Computed values

non-polar orthorhombic (Pbcn) HfO2 with Mg on 3.12% of the cation sites and Ta on 6.25% of the cation sites, stress-free, one quasi-random Hf29Ta2MgO64 cell; r2SCAN+rVV10; mean Bader charge of Ta 3.06 e; mean Bader charge of Hf 2.74 e; mean Bader charge of Mg 1.77 e; mean Bader charge of O -1.36 e